Simulation summary

| Formula | Symmetry | Method | Directional harmonic mean hole mass ⟨1/m_h*⟩⁻¹ [m_0] |
|---|---|---|---|
| rhombohedral MgCd2Zn3O6 | No. 146 | DFT-PBE | 0.435 |